We ran DFT-r2SCAN on an isolated [110] wire in vacuum, 0.65 nm in diameter, of ditantalum silicide (Ta2Si) in I4/mcm (18 atoms per unit cell, composition Ta12Si6) (remark: magnetic here, unlike the bulk, perhaps spuriously) and found that its mean change in bond length after relaxation, relative to the as-cut structure is -3.0 % and its maximum internuclear distance across the wire is 4.8 angstrom.